Calculated properties

r2SCAN+rVV10 predicts that the (010) surface of α-MoO3 with 1.5 HF per nm² adsorbed on the clean surface (1.29 nm² cell) (remark: from a provisional projection; the slab may be too thin) has a mean H-F ICOHP for added H bonded to 1 F of -9.16 eV and an ICOBI-derived mean bond order of H–F bonds formed by added H having 1 F in the first coordination shell of 0.64.